First-principles data

compound, symmetry, functional, heat of formation [eV per atom]
V4CrRh, Cmmm, r²SCAN, -0.2